Simulation summary

Compound; Case; Theory; Remark; N-O bond length in the transition state (breaking bond) [angstrom]; Magnitude of the TS imaginary frequency with the slab atoms held fixed [1/cm]; net Bader charge of the adsorbate at the transition state [e]; Change in forward activation energy on including zero-point energy [eV]
surface reaction N2O_ads → N2_ads + O_ads on Rh(111) with 9.9 × 10¹⁴ cm⁻² of preadsorbed O; surface cell area 1.01 nm²; rev-vdW-DF2; "the barrier may be far too high, as the path may not begin at the reactant's lowest pose; the layer rearranges into a higher form than its reference, and a lower one may exist; the search may have missed a lower arrangement of the layer"; 1.58; 538; -0.57; -0.07